Calculated properties

At the r2SCAN+rVV10 level, HgGa4As4Se (No. 160) shows a mean on site force constant (Hg) of 85 N/m, a mean on site force constant (Ga) of 154 N/m, a mean on site force constant (As) of 178 N/m and a mean on site force constant (Se) of 125 N/m.
At the DFT (r2SCAN) level, cadmium metavanadate (CdV2O6) (No. 12) shows a mean on site force constant (Cd) of 130 N/m, a mean on site force constant (V) of 676 N/m and a mean on site force constant (O) of 253 N/m.
At the r2SCAN+rVV10 level, vanadium pentoxide (V2O5) (No. 12) shows a mean on site force constant (V) of 626 N/m and a mean on site force constant (O) of 268 N/m.
According to r2SCAN+rVV10, BaCaMnTe3 (No. 62) has a mean on site force constant (Ba) of 61 N/m, a mean on site force constant (Ca) of 34 N/m, a mean on site force constant (Mn) of 99 N/m and a mean on site force constant (Te) of 76 N/m.
At the DFT (r2SCAN) level, YPd2Ga (No. 62) shows a mean on site force constant (Y) of 87 N/m, a mean on site force constant (Pd) of 101 N/m and a mean on site force constant (Ga) of 137 N/m.
According to r2SCAN+rVV10, NaInBr4 (No. 19) has a mean on site force constant (Na) of 20 N/m, a mean on site force constant (In) of 174 N/m and a mean on site force constant (Br) of 66 N/m.
At the DFT (r2SCAN) level, Y(SeO3)F (No. 11) shows a mean on site force constant (Y) of 244 N/m, a mean on site force constant (Se) of 565 N/m, a mean on site force constant (O) of 237 N/m and a mean on site force constant (F) of 89 N/m.
According to r2SCAN+U, FePdSbO6 (No. 163) has a mean on site force constant (Fe) of 166 N/m, a mean on site force constant (Pd) of 645 N/m, a mean on site force constant (Sb) of 542 N/m and a mean on site force constant (O) of 236 N/m.